Simulation summary

crystal  symmetry  case  functional  theoretical energy band gap [eV]
Y5Mo2O12  C2/m  +3% uniaxial strain parallel to [100]  PBEsol+DMFT  0.00